Simulation summary

| formula | symmetry | theory | result |
|---|---|---|---|
| TbCuGe | P6₃mc | r2SCAN meta-GGA | bulk modulus K 87 GPa |
| Y₃Ru₂ | I4/mmm | r²SCAN+rVV10 | n(Y 4d) per atom summed over filled states 2.0; band center ε_4d − EF of occupied Y states -1.77 eV; n(Ru 4d) per atom summed over filled states 7.5; band center ε_4d − EF of occupied Ru states -1.70 eV |
| Li2CaCeBr8 | P-1 | r²SCAN + spin-orbit coupling | SOC-induced valence-band spin splitting 0.00 meV; linear spin-splitting coefficient for holes 0.00 eV Å; energy separation of the spin-split conduction bands 0.00 meV; conduction-band spin-splitting coefficient α 0.00 eV Å |
| Na₂AuBi | Cmcm | r²SCAN+rVV10 | electron effective mass mn* (density of states) 0.59 m0; effective DOS Nc (T = 300 K) 1.1e+19 cm⁻³; energy of the next conduction band above the lowest one 0.05 eV; hole effective mass 0.24 m0; density-of-states mass md* for holes 1.4 m0; hole effective density of states (Nv) at 300 K 4.1e+19 cm⁻³ |